When VFe3B4 (space group Pmmn, no. 59) is calculated with DFT (r2SCAN), the formation energy is -0.42 eV/atom.
When CsIrTe2 (space group R-3m) (elements: metals) is calculated with r2SCAN+rVV10, the E_form of the lowest-energy stoichiometric antisite pair is 2.55 eV.